Simulation summary

Calculations on the reaction Ru(tmm)(CO)3(g) + 11 O3(g) → Ru(s) + 4 CO2(g) + 3 CO(g) + 11 O2(g) + 3 H2O(g) (tmm: trimethylenemethane) with ωB97M(2) with measured sublimation enthalpies (remark: the same calculation in ωB97M-V missed its lab check) yield a Δ$_r$H(298 K) of -42.77 eV.

With ωB97M(2) with measured sublimation enthalpies, we obtain for the reaction Mo((CH3)3CN)2Cl2(g) + 4 (CH3)3CNH2(g) → Mo(s) + 6 HCN(g) + 18 CH3(g) + 2 HCl(g) (remark: the same calculation in ωB97M-V missed its lab check) a Δ$_r$H(298 K) of 43.41 eV.